{"formula": "α-quartz SiO2", "case": "complex of S incorporated on the O sublattice and Hf incorporated on the Si sublattice, charge +1, spin 1/2, about C1 symmetry, nucleus: Hf with 5 O at 1.89 to 2.54 Å and 1 S at 2.74 Å, part of the defect, 2.74 Å from the atom with the most spin", "xc": "DFT-HSE06", "remark": "the isotropic part lacks core polarization", "Hf-177 isotropic HFCC [MHz]": -16.2, "¹⁷⁷Hf anisotropic hyperfine parameter b (A∥ = a + 2b) [MHz]": -0.40}
{"formula": "(-111) facet of monoclinic HfO2 hydroxylated to 2.3 terminal and 2.3 bridging OH sites per nm²", "case": "band of the symmetric Ga-C stretch of CH2 bonded to C and Ga (2 modes per cell) at the reacting site after the step O-H* + GaEt3 → O-GaEt2* + C2H6, slab model with a cell area of 1.3 nm²", "xc": "DFT-PBEsol", "remark": "not checked against measurements; the product may have lower forms; less sure, as it couples to atoms that were held", "IIR per cell (E ⊥ surface) [km/mol]": 2.7}